Computed values

compound  symmetry  method  calculated band-gap energy [eV]  observed
beta-MnO2  P42/mnm  r2SCAN  1.03  band gap 0.26 eV (β)
Ca2HfO4  Pbam  r2SCAN+rVV10  4.35  -
MgZn2As2  No. 164  HSE06  0.71  -
BiAlSe3  No. 40  HSE06+D3  2.15  -